DFT results

DFT-r2SCAN gives a Zn atom (bonded to 5 O; to 4 O without the defect; 3.80 Å from the defect) at an O vacancy (charge +2; the missing O was bonded to 3 In; nearest metals In at 2.3 Å, In at 2.4 Å, In at 2.5 Å, Zn at 3.2 Å and In at 3.4 Å) in amorphous indium gallium zinc oxide with an atomic ratio of In:Ga:Zn = 2:1:2 (remark: not checked against measurements; a learned potential made the glass; includes a lasting rearrangement of the glass; without the cell's charged background, about 0.2 eV higher per unit of positive charge; with the core hole its sign may differ) an initial-state Zn 1s core-level binding energy shift relative to the Zn average in the defect-free film of -0.06 eV and a ΔEB(Zn 1s, initial state) with respect to the same site in the defect-free cell of -0.11 eV.
HSE06 on r2SCAN+rVV10 geometries predicts that layered hexagonal GaN alloyed with Ca and Zr (16.7% and 16.7% of the cation sublattice, respectively), flat layers imposed (εxx = εyy = +2% referred to the wurtzite phase's (0001) plane, one SQS realization, Ga32Ca8Zr8N48) (remark: this method missed its lab check) has a theoretical band gap (counting any defect levels) of 2.30 eV.
r2SCAN+rVV10 gives one Ar atom in glassy SnO2 (at one cell's bottleneck, in a ring of 5 Sn and 5 O atoms, centred 1.63 Å from the nearest atom of the undisturbed glass, closest contact Ar to O 2.40 Å) (remark: not checked against measurements; a learned potential made the glass; bonds of the glass change) an activation energy for permeation, from the gas phase to the top of the easiest path through the glass of 4.37 eV, a migration barrier from the lowest-energy site to the highest saddle point on the most favorable path through the glass of 4.29 eV and a change in the permeation barrier due to zero-point motion of 0.03 eV.
r2SCAN on r2SCAN+rVV10 geometries gives the reaction P=O + HCl → P(Cl)-OH of one molecule with one P=O bond in P2O5-SiO2 glass with an atomic ratio Si:P of 8:1 (model composition Si32P4O74) (a 1.45-Å double bond chosen so that both the transition state and the product are low in energy, with 4 O on the attacked P and 1 P on the double-bonded O) (remark: not checked against measurements; the glass is a bond-switching model) an energy of the pre-reaction complex relative to the gas-phase molecule and the bare glass of 1.13 eV.
RPBE predicts that an isolated In adatom at the A-type step (square microfacet) of Rh(111) has a step attachment energy at the ascending step edge, relative to the terrace (negative if bound to the step) of -0.725 eV.
r2SCAN+rVV10 on rev-vdW-DF2 geometries gives an ordered monolayer of the amine C12H27N (R-NH2 → RNH2*, R = dodecyl) on bare Re(0001) (5.08 molecules per nm², 1 per cell) (remark: not checked against measurements) an average reaction energy per adsorbate (uncoated surface and gas as reference, negative = favourable) of -1.89 eV and a bare-substrate work function of 5.17 eV.
transition-state theory on r2SCAN+rVV10 gives the etch step (*Ge)2(*GeH)Ge(NH2) + H2O(g) → (*Ge)2Ge(NH2)(OH) + *GeH2 (H2O breaking the Ge-Ge dimer bond) on Ge(100)-(2×1), with one H on each dimer atom (1.28 nm² cell) (remark: this method missed its lab check on barriers) a log10(r/s⁻¹) for barrier crossing per vacant site from the gas at 1 Torr and 25 °C of -11.8, a log10(r/s⁻¹) for barrier crossing per vacant site from the gas at 1 Torr and 250 °C of -5.5, a log10(r/s⁻¹) for barrier crossing per vacant site from the gas at 1 Torr and 600 °C of -2.0, a log10 of the elementary-step rate constant in s⁻¹ from the adsorbed state at T = 25 °C of -8.4, a log10 of the elementary-step rate constant in s⁻¹ from the adsorbed state at T = 250 °C of 0.6 and a log10 of the elementary-step rate constant in s⁻¹ from the adsorbed state at T = 600 °C of 5.4.
PBE0-D3(BJ)//ωB97X-D3(BJ) gives the vapor-phase conversion of MoO2(C2H5)Cl and Zn(C2H5)2 into MoO2(C2H5)2 and Zn(C2H5)Cl by exchange of ligands (remark: not checked against measurements) a ΔH_rxn at 298 K of -28.1 kJ/mol.
LAK ΔSCF on r2SCAN geometries gives an O atom (neighbours Ga at 1.86 Å (which has 4 O), Ga at 1.95 Å (4 O), In at 2.06 Å (6 O); 2.61 Å from the defect) at an O vacancy holding two H (charge 0; as two H on metals; the missing O was bonded to 2 In and 1 Ga; nearest metals Ga at 1.7 Å, In at 2.2 Å, In at 2.2 Å, In at 3.6 Å and Ga at 3.7 Å) in amorphous In-Ga oxide (In:Ga = 1:1) (remark: not checked against measurements; a learned potential made the glass) an O 1s core-level binding energy shift relative to the O average in the defect-free film of -0.28 eV.
rev-vdW-DF2 gives H atom transfer from adsorbed CH3CC to the Al-terminated NiAl(100) surface, leaving CH2CC* a stretched C-H bond length in the TS geometry (bond breaking) of 1.59 angstrom, a TS imaginary mode frequency with a frozen slab (absolute value) of 1170 1/cm, a q_ads(TS), net Bader charge of -2.84 e and a zero-point energy correction to the forward activation energy of -0.14 eV.
ωB97X-D3(BJ) predicts that the transition state of the gas-phase ligand exchange WBr5 + SiH2Cl2 → WHBr4 + SiHBrCl2 (doublet path) has a Si-Br distance (forming bond) of 2.39 angstrom and a Mayer bond order (MBO) of the Si–Br bond being formed of 0.80.
optB86b-vdW gives a heterobilayer of monolayer H-WTe2 over a polar monolayer of CuInP2S6 (√3×√3 on 1×1 cells, rotated by 30°, the polar layer strained to fit, the polar layer's dipole towards H-WTe2, which lies on its side with the Cu) (remark: not checked against measurements) a valence band offset (H-WTe2's edge minus the polar layer's) of 1.030 eV, a valence band edge of H-WTe2 relative to the vacuum below the polar layer of -5.441 eV, a conduction band offset (H-WTe2's edge minus the polar layer's) of 0.369 eV and a conduction band edge of H-WTe2 relative to the vacuum below the polar layer of -4.295 eV.